Simulation summary

* B2PN, ultrathin sheet, ε_biax = +3% in plane: MACE-MPA-0 (machine-learned potential) (remark: doubtful: it relaxed to a cell whose proportions differ from the given one's by over 8%) total energy per atom referenced to zero strain 32.59 meV/atom, mean normal membrane stress (tension positive) 4.764 N/m
* Sr2HfNbO6 (P4/mmm): SevenNet-0 (machine-learned potential) minimum optical phonon frequency ω_min at the Γ point (imaginary modes negative) 43.49 cm-1